hydroxylated monoclinic ZrO2 (-111) with terminal OH, bridging OH and H2O densities of 2.3, 2.3 and 2.3 nm⁻² respectively, reaction O-H* + InMe3 → O-InMe2* + CH4 (first ligand exchange), 1.33 nm² cell
functional: ωB97M-V//r2SCAN+rVV10
remark: not checked against measurements; other bonds change too
E_ads before reaction (negative = bound): -1.12 eV

Si(100)(2×1) with two H atoms per dimer (one on each Si), etch step (*O)(*Si)(*SiH)SiH + HCl(g) → (*O)(*SiH)SiHCl + *SiH (HCl breaking the Si-Si back bond; O inserted in one of its back bonds), 1.18 nm² cell
functional: RPBE//r2SCAN+rVV10
remark: not checked against measurements
adsorption energy E_ads before reaction (negative = exothermic): 0.03 eV

(10-10) α-quartz SiO2 bearing 7.6 vicinal OH groups per nm², etch step (*O)3SiF + HF(g) → (*O)2SiF2 + *OH (HF breaking the Si-O back bond), 1.31 nm² cell
functional: r2SCAN+rVV10
remark: not checked against measurements
adsorption energy E_ads before reaction (negative = exothermic): -0.75 eV
energy change on forming the product from the separated reactants: -0.46 eV

fluorinated α-Al2O3(0001) with 10.2 F/nm², ligand transfer F* + Al(CH3)3 → CH3* + AlF(CH3)2, which hands CH3 to a top Al atom (originally bonded to 2 O and 2 F; already with 2 CH3 in place of as many F), 1.37 nm² cell
functional: r2SCAN+rVV10
remark: not checked against measurements; the starting surface has a lower form
E_ads before reaction (negative = bound): -1.16 eV
reaction energy from the separated reactants to the adsorbed products, before desorption: 0.54 eV

β-Si3N4(0001) with 6.0 NH2 and 6.0 NH per nm², etch step (*N)2(*NH)SiF + HF(g) → (*N)2SiF2···*NH2 (HF adding across the Si-N back bond (to *NH), with a neighbouring group of the surface as the proton's relay), 1.50 nm² cell
functional: ωB97M-V//r2SCAN+rVV10 with a CCSD(T) cluster correction
remark: not checked against measurements
E_ads before reaction (negative = bound): -0.64 eV

clean GaAs(110) (ε_∥ = +3.0%), reaction PH3(g) → PH2* + H* (dissociative adsorption; PH2 goes to the Ga atom and H to the As atom) at two bonded surface atoms (bare Ga and bare As), 1.44 nm² cell
functional: HSE06-D3(BJ)//r2SCAN+rVV10
remark: not checked against measurements
E_ads before reaction (negative = bound): -0.96 eV
E(product) − E(separated reactants): -0.78 eV

GaN(0001), with OH on three in four of the top Ga atoms and H2O on the rest, reaction O-H* + SiH3(NiPr2) → O-SiH3* + HNiPr2 (first ligand exchange), 1.05 nm² cell
functional: r2SCAN+rVV10
remark: not checked against measurements; the polar slab has an unscreened field
E_ads before reaction (negative = bound): -0.57 eV
energy change from the separated reactants to the separated products, at the energetically preferred site found: -0.75 eV

Ge(111), with one H on each top Ge atom, etch step (*Ge)SiCl3 + HF(g) → *GeH + SiCl3F(g) (HF breaking the last Si-Ge back bond), 1.25 nm² cell
functional: RPBE//r2SCAN+rVV10
remark: not checked against measurements
adsorption energy E_ads before reaction (negative = exothermic): 0.00 eV
E(separated products) − E(separated reactants): -1.25 eV
reaction energy from separated reactants to adsorbed products: -1.11 eV
desorption energy of the gas-phase product: -0.14 eV

(100)-oriented LiF surface, ligand transfer F* + Sn(CH3)4 → CH3* + SnF(CH3)3, which hands CH3 to a top Li atom (originally bonded to 5 F), 1.18 nm² cell
functional: HSE06-D3(BJ)//r2SCAN+rVV10
remark: not checked against measurements
E_ads before reaction (negative = bound): -0.64 eV
E_rxn, isolated reactants to isolated products: 2.43 eV
reaction energy from the separated reactants to the adsorbed products, before desorption: 1.83 eV
E_des of the gaseous product: 0.60 eV

otherwise adsorbate-free InAs(110) surface, reaction AsH2C(CH3)3(g) + Cl* → AsHC(CH3)3* + HCl(g) (exchange with a surface group; the molecule's H atom bonds to the surface group's Cl atom, and the rest of the molecule stays on the surface) at a surface In atom, a neighbouring As bears H, 1.57 nm² cell
functional: ωB97M-V//r2SCAN+rVV10
remark: not checked against measurements
E_ads before reaction (negative = bound): -1.15 eV
energy of reaction between isolated reactants and isolated products: 0.74 eV

fluorinated monoclinic HfO2(-111), with 18.3 F per nm², ligand transfer F* + SiFCl3 → Cl* + SiF2Cl2, which hands Cl to a top Hf atom (originally bonded to 5 F and 3 O), 1.31 nm² cell
functional: r2SCAN+rVV10
remark: not checked against measurements; the starting site has a lower form; the surface is metastable, as it has a lower form
E_ads before reaction (negative = bound): -0.59 eV
reaction energy from the separated reactants to the adsorbed products, before desorption: -0.15 eV
E_rxn for the most stable form of the surface found, isolated reactants to isolated products: -0.13 eV